| compound | case | functional | remark | activation barrier for the reverse reaction, starting from the adsorbed products [eV] |
|---|---|---|---|---|
| Si(100)-(2×1), with one NH2 and one H on each dimer, and every NH2 on the same side of the row | reaction N-H* + SiH2(NEt2)2 → N-SiH2(NEt2)* + HNEt2 (first ligand exchange), 1.18 nm² cell | RPBE//r²SCAN+rVV10 | r2SCAN+rVV10 missed its lab check on barriers; a higher saddle may lie on the way; crowded by its periodic images; the by-product is still bonded | 0.32 |